| Crystal | Space group | System | Theory | Remark | Result |
|---|---|---|---|---|---|
| Pt₅Mg₂AsP | P4mm | - | PET-OMat-S (machine-learned potential) | doubtful: the cell and its end members may not have kept one structure | ΔH_mix relative to Mg₂Pt₅P₂ (P4/mmm) and Mg₂Pt₅As₂ (P4/mmm) 3.66 meV per atom |
| CuNCO | P2₁/m | - | rev-vdW-DF2 | doubtful | cell volume per atom 13.2 Å3/atom |
| Sn₂InAu₄Sb | Pmm2 | - | r2SCAN+D3(BJ)-ATM | doubtful: the cell and its end members may not have kept one structure | ΔH_mix relative to Au₄In₃Sb (Pmm2) and Au₄Sn₃Sb (Pmm2) 3.396 meV per atom |
| In₂SrI₄(100) | C2/m | slab thickness = 12.2 Å | mBEEF | doubtful: it includes the strain energy of another functional's geometry | surface energy σ 0.04 J m⁻² |
| InPdTi₂ | P4/mmm | neutral palladium vacancy, 32-atom supercell, referenced to the pure elements | r2SCAN+SOC | - | ΔE_f 2.62 eV |
| TaHf₂S₅Te | P3m1 | selenium incorporated on the sulfur sublattice (site 4 of 5), 1 out of 20 | rVV10 | - | substitution energy 0.68 eV |
| two-layer pseudowollastonite (CaSiO₃) | C2/c | niobium incorporated on the silicon sublattice (site 1 of 2), 1 out of 6 | r2SCAN+rVV10 | - | total spin moment m_s of the cell 1 Bohr magnetons |
| Zn₃Pt | Pm3̄m | neutral zinc vacancy, calculated in a cell of 32 atoms | GGA-PBEsol | - | average DOS within approximately ±0.4 eV of the Fermi level 0.313 states/eV per atom |
| K2SeSO8 | P1 | - | vdW-DF-cx | - | CBM effective mass 2.28 m0 |
| Ti₄Zr | C2/m | tungsten incorporated on the titanium sublattice, 1 out of 24 | HSE | - | substitution energy 0.57 eV |
| Al₃GaPt₄La₂ | P4̄m2 | neutral hydrogen in an interstitial position, 40-atom supercell, referenced to the pure elements | r²SCAN | - | ΔE_f 0.03 eV |
| AlLa₆Te₂ | P6̄2m | - | GGA-PBEsol | without LO-TO splitting | highest-frequency Γ mode without LO–TO splitting 296 cm⁻¹ |